DFT results

AgPdAu6 (I4/mmm) by r2SCAN → density ρ 16.91 g/cm^3, average nearest-neighbor distance 2.870 Å, a-axis lattice constant 4.106 Å, lattice constant c 16.26 Å, mean Ag-site bond distance (CN = 12) 2.874 Å
As2NaO7Y (C2, monoclinic), +1% uniaxial strain parallel to [100] by r2SCAN → a-axis lattice constant 7.194 Å, lattice parameter b 9.147 Å, lattice constant c 4.948 Å, density ρ 3.898 g/cm^3, average nearest-neighbor distance 1.786 Å, longest As–neighbour distance in the first coordination sphere 1.762 Å